First-principles data

Formula; System; Functional; Remark; Result
first intermediate in the aqueous cleavage of the Si-N bond of Si(OH)3-N(SiH3)2 (a cluster model of silicon nitride) by water (helped by ethylenediamine); "3 further explicit waters, etchant at 1 mol/L, associative path; at this point: adduct"; B3LYP-D4/C-PCM; -; Si-N distance (bond to the leaving group) 1.775 Å
Ge; C_i, at the measured lattice, charge 0, atom: C with 3 Ge at 1.85 to 1.92 Å, part of the defect; r2SCAN meta-GGA; the ground state's spin is unsure; Bader charge of C (ground state) -1.36 e
clean TiN(100) surface; "reaction [C6H6N]* + TiCl4 → Cl* + [C6H6N]TiCl3 at a full inhibitor layer of aniline (bound by aniline → C6H6N* + ½ H2; 4.5 per nm²), 1.78 nm² cell, gas at 10 Pa"; transition-state theory on rev-vdW-DF2//r²SCAN+rVV10; "not checked against measurements; from a constrained structure, not a true saddle; the true top may be higher; with estimated vibrations"; log10 of the reaction probability per collision (250 °C) -28.6
gas-phase reaction SiH3Cl → SiH3 + Cl; -; a collision-limit estimate on r²SCAN-D4//PBE0-D3(BJ); not checked against measurements; "log10 of an upper bound on the high-pressure rate constant in s⁻¹ (200 °C) -32.0; log10 of an upper bound on the high-pressure rate constant in s⁻¹ (300 °C) -23.5; log10 of an upper bound on the high-pressure rate constant in s⁻¹ (400 °C) -17.5"